Computed values

With HSE06, we obtain for tetragonal Cs$_2$KZrOF$_5$ (I4mm, tetragonal) an enthalpy of formation of -3.26 eV per atom.
Calculations on In4NP2As (P3m1) with mBEEF (remark: doubtful: it includes the strain energy of another functional's geometry) yield an enthalpy of formation of -0.09 eV per atom.
Calculations on tetragonal CsRb$_2$ReO$_4$ (I$\bar{4}$, tetragonal) with LDA yield an enthalpy of formation of -1.90 eV per atom.
Calculations on orthorhombic CrMoB$_2$ (Amm2, orthorhombic) with MS2 (remark: doubtful: it includes the strain energy of another functional's geometry) yield an enthalpy of formation of -0.38 eV per atom.